First-principles data

rVV10 gives I2Br [C2, #5] (remark: without LO-TO splitting) a highest Γ-point phonon frequency of 157 cm⁻¹.

DFT (LDA) gives MgZn3Se4 [P-43m] a static relative permittivity of 9.4.

DFT-r2SCAN predicts that Ag2VPO6 [C2/m, #12] (-1% biaxial strain in the (010) plane) has a one-third of the trace of the high-frequency dielectric tensor of 4.685 and a mean long-wavelength refractive index of 2.165.

r²SCAN+SOC gives CaVMnP2 [I-4m2, #119] (remark: doubtful) a N(E) within ~0.2 eV of E_F of 0.470 states/eV per atom, a maximum spin magnetic moment on a single atom of 3.061 μ_B and a largest absolute orbital contribution to an atom's magnetic moment of 0.019 μ_B.